Measurements on Ni (Fm-3m) find a saturation moment per atom of 0.6 μB (bulk value). GGA-PBEsol gives Ni in Fm-3m a net spin moment of 0.65 μ_B/atom. PBEsol+SOC gives AgFe2SbTe4 in I-42m, tetragonal (remark: not the ground state) a calculated Eg of 0.00 eV. GGA-PBEsol predicts that TiCo3Ni2 in Amm2 (on the lattice of FeCo3Ni2) has a net spin moment of 0.51 μ_B/atom. optB88-vdW gives Al4Co5 in I4/mmm, tetragonal a DOS near EF (about ±0.2 eV) of 1.054 states/eV per atom, a spin polarisation near the Fermi level of -50.75 % and a maximum atom-resolved spin moment of 1.152 μ_B.